First-principles data

At the r2SCAN+rVV10 level, the (0 0 1) surface plane of SrZnSb2 (Pnma) (SrZnSb2-terminated, with SrZnSb2 beneath) shows a surface energy of 0.7 J/m².
According to r2SCAN, the (1 0 0) surface plane of ThAu2In (Fm-3m) (terminated by half a layer of Au, with ThIn beneath) has a surface energy of 1.2 J/m².